DFT results

| Formula | Symmetry | System | Functional | Remark | Result |
|---|---|---|---|---|---|
| SiI₂* → SiI* + I* on the Si-terminated TaSi₂(101̄2) surface | - | - | harmonic transition-state theory on r2SCAN+rVV10//rev-vdW-DF2 | the same calculation in rev-vdW-DF2 missed its lab check on barriers; the surface itself rearranges | base-10 logarithm of the per-site reverse rate constant in s⁻¹ at 300 °C and unit coverages 3.8 |
| perovskite-phase YAlO₃ | - | space group Pnma, unstressed, pseudo-cubic axes ordered a ≤ b ≤ c, fixed-strain monodomain response at 0 K | DFT (LDA) | not checked against measurements | εr along c between E = −1 and +1 MV/cm 16.3; induced polarization ΔPc (E ∥ c, 1 MV/cm) 1.35 μC cm⁻²; stored energy density U under an electric field of 1 MV/cm along c 0.68 J/cm³ |
| CH₃CH(CH₃)O_ad → CH₃C(CH₃)O_ad + H_ad on TiSi₂(021) (C49 phase, Si termination, axes b > c > a) | - | - | rev-vdW-DF2 | not checked against measurements; the surface itself rearranges | reaction energy E_rxn, non-interacting separate adsorbates 0.51 eV |
| acetylacetone (enol) adsorbed on bare α-Al2O3(0001) | - | adsorbed without dissociation, 0.73/nm² | RPA+rSE@PBEsol//r2SCAN+rVV10 | at best metastable, as a reacted form is lower in r2SCAN+rVV10 | adsorbate binding energy Eb (more negative = stronger binding) -2.04 eV |
| trifluoroacetylacetone (enol) adsorbed on bare Si(100), with buckled dimers (p(2×2)) | - | adsorbed without dissociation, 0.85/nm² | RPBE-D3//r2SCAN+rVV10 | the same calculation in r2SCAN+rVV10 missed its lab check | adsorbate binding energy Eb (more negative = stronger binding) -2.18 eV |
| h-BN | P63/mmc | Ca on B's site, with the pure elements as reservoirs | rev-vdW-DF2 with HSE06 band edges | not converged with the cell's size; not checked against measurements | energy of defect formation with the Fermi level at the gap centre 5.08 eV; q minimizing the formation energy E_f(q) at EF = Eg/2 above the VBM -1 e |
| gaseous P(O)H2 | - | name: dihydridooxophosphorus | ωB97M-V//ωB97X-D3(BJ) | not checked against measurements | vertical ionization potential 9.75 eV; adiabatic ionisation potential (AIP) 8.89 eV; electron affinity (vertical) 1.40 eV; AEA 1.88 eV; vertical photodetachment energy of the anion 2.14 eV |
| amorphous SiO₂ with 4.1×10¹⁴ OH/cm² | - | MoO2Br2 adsorbed on a full inhibitor layer of acetic acid (bound by AcOH + OH* → C2H3O2* + H2O; 3.4 per nm²), less one molecule per cell,, 1.45 nm² supercell | transition-state theory on optB88-vdW//r2SCAN+rVV10 | not checked against measurements; one patch of a glass that a learned potential made; the slab has a lower form; with estimated vibrations | Arrhenius parameter Ea of molecular desorption at 400 °C 0.85 eV; log10 of the molecular desorption rate constant in s⁻¹ at 250 °C 9.5; log10 of the molecular desorption rate constant in s⁻¹ at 400 °C 11.4; log10 of the molecular desorption rate constant in s⁻¹ at 550 °C 12.5 |